Computed values

- GdTe2 [P4/nmm, no. 129], (100) surface, terminated by half a layer of GdTe2 over GdTe2: r2SCAN+rVV10 work function φ 4.32 eV
- ScSe4Te [C2/m, no. 12], (110) surface, terminated by half a layer of Te over Se: r2SCAN+rVV10 work function φ 4.93 eV
- TaMnRuRh [F-43m], (111) surface, ending in Mn over Ru: r2SCAN meta-GGA work function φ 4.17 eV
- Cr3Ga2V3 [R32, no. 155], (10-11) surface, terminated by half a layer of V over VCrGa: r2SCAN meta-GGA work function φ 3.94 eV
- CHf3N2 [Immm, no. 71], (011) surface, terminated by N over Hf and N: r2SCAN meta-GGA work function φ 3.71 eV
- Al2OY6 [Fm-3m, no. 225], (111) surface, terminated by O over Y3Al: r2SCAN meta-GGA work function φ 3.49 eV
- Mn3Si [Fm-3m], (110) surface, ending in Mn3Si over Mn3Si: r2SCAN meta-GGA work function φ 4.74 eV
- Au2Sr3 [R-3, no. 148], (10-10) surface, terminated by Sr2Au over Au: r2SCAN meta-GGA work function φ 2.68 eV
- HfRuSb [F-43m], (100) surface, ending in Ru over HfSb: r2SCAN meta-GGA work function φ 3.79 eV
- Co3Ga2Zn [P4/mmm, no. 123], (001) surface, terminated by Co over Ga: r2SCAN meta-GGA work function φ 4.54 eV
- Fe3B2 [P4/mbm], (110) surface, ending in Fe over 2 Fe: r2SCAN meta-GGA work function φ 4.62 eV
- AgPt4Sr [F-43m, no. 216], (110) surface, terminated by half a layer of Pt over SrPt2Ag: r2SCAN meta-GGA work function φ 4.20 eV